DFT results

[PBEsol] triclinic ordered Si0.5Ge0.5O2 (P1), P1 order with 50% unlike pairs: formation energy = -2.3 eV/atom
[PBE] cubic ordered W0.5Mo0.5O3 (Fm-3m): formation energy = -2.0 eV/atom
[SevenNet-l3i5 (machine-learned potential)] rhombohedral CuSnO3 (copper tin oxide) (R32): formation energy = -1.1 eV/atom
[LDA] ScNbO4 (P-4m2) (remark: doubtful: it includes the strain energy of another functional's geometry): formation energy = -3.4 eV/atom
[rev-vdW-DF2] orthorhombic AlB2P3 (Cmcm): formation energy = 0.1 eV/atom
[PET-OMat-S (machine-learned potential)] Zr2CoCuSn2 (P3m1): formation energy = -0.4 eV/atom
[PBE] cubic CaNi4Sb12 (calcium nickel antimonide) (Im-3): formation energy = -0.2 eV/atom
[PBEsol] BaPbSn2O6 (I4mm): formation energy = -1.9 eV/atom
[PBE] trigonal MgCdZn4O6 (magnesium cadmium zinc oxide) (P3m1) (remark: doubtful: it includes the strain energy of another functional's geometry): formation energy = -1.5 eV/atom
[PBEsol] monoclinic Co4TiZrSi4 (cobalt titanium zirconium silicide) (C2/m): formation energy = -0.8 eV/atom
[SevenNet-l3i5 (machine-learned potential)] tetragonal RbLaHf2S6 (rubidium lanthanum hafnium sulfide) (P4/mmm): formation energy = -1.6 eV/atom
[MACE-MPA-0 (machine-learned potential)] TaNbN2 (P4/mmm): formation energy = -0.9 eV/atom